We ran r2SCAN meta-GGA on W2PtNi (Pmm2) and found that its room-temperature resistivity is 17.5 micro-ohm cm. We ran r2SCAN meta-GGA on SrCuSn (P4/nmm) and found that its ΔHf is -0.45 eV/atom.